Calculated properties

Calculations on the gas-phase ion-pair formation e⁻ + MgCl(NMe2) → MgCl⁺ + NMe2⁻ + e⁻ with CCSD(T)//ωB97X-D3(BJ) (remark: not checked against measurements) yield a thermochemical reaction threshold ΔE(0 K) of 10.13 eV.
With CCSD(T)//ωB97X-D3(BJ), we obtain for the dissociative attachment process e + YI₃ → I⁻ + YI₂ in the gas phase (remark: not checked against measurements) a thermochemical reaction threshold ΔE(0 K) of 0.92 eV.
With CCSD(T)//ωB97X-D3(BJ), we obtain for the H-loss channel forming CHFI⁻ in DEA to gaseous CH₂FI (remark: not checked against measurements) a thermochemical reaction threshold ΔE(0 K) of 2.63 eV.
With CCSD(T)//ωB97X-D3(BJ), we obtain for the gas-phase dissociative ionization e⁻ + BEt → B + C2H5⁺ + 2 e⁻ (remark: not checked against measurements) a thermochemical reaction threshold ΔE(0 K) of 11.78 eV.
Calculations on the gas-phase EI fragmentation pathway GeH₂(OH₂) + e⁻ → GeH(OH₂) + H⁺ + 2e⁻ with CCSD(T)//ωB97X-D3(BJ) (remark: not checked against measurements) yield a thermochemical reaction threshold ΔE(0 K) of 16.61 eV.
Calculations on the gas-phase DEA channel Mo(C₄H₆)(CO)₄ + e⁻ → Mo(C₄H₆)(CO)₃⁻ + CO (ligand: butadiene) with B2GP-PLYP-D3(BJ)//ωB97X-D3(BJ) (remark: not checked against measurements) yield a thermochemical reaction threshold ΔE(0 K) of -0.27 eV.
Calculations on the Cl-loss channel forming MoSCl₂⁻ in DEA to gaseous MoSCl₃ with ωB97M-V//ωB97X-D3(BJ) (remark: not checked against measurements) yield a thermochemical reaction threshold ΔE(0 K) of 0.71 eV.
With r2SCAN-D4//ωB97X-D3(BJ), we obtain for the gas-phase dissociative electron attachment e⁻ + SnF4(SMe2) → SnF3(SMe2) + F⁻ (remark: not checked against measurements) a thermochemical reaction threshold ΔE(0 K) of 1.33 eV.
Calculations on the gas-phase dissociative ionization e⁻ + Ga(tBu) → Ga + tBu⁺ + 2 e⁻ with ωB97M-V//ωB97X-D3(BJ) (remark: not checked against measurements) yield a thermochemical reaction threshold ΔE(0 K) of 8.74 eV.
With CCSD(T)//ωB97X-D3(BJ), we obtain for gas-phase PH₃⁺ formation via e⁻ + InH₂(PH₃) → InH₂ + PH₃⁺ + 2e⁻ (remark: not checked against measurements) a thermochemical reaction threshold ΔE(0 K) of 10.13 eV.
With B2GP-PLYP-D3(BJ)//ωB97X-D3(BJ), we obtain for the gas-phase dissociative electron attachment e⁻ + SiCl4(PMe3) → SiCl4⁻ + PMe3 (remark: not checked against measurements) a thermochemical reaction threshold ΔE(0 K) of -0.41 eV.
With B2GP-PLYP-D3(BJ)//ωB97X-D3(BJ), we obtain for the H-loss channel forming InH₂⁻ in DEA to gaseous InH₃ (remark: not checked against measurements) a thermochemical reaction threshold ΔE(0 K) of 1.63 eV.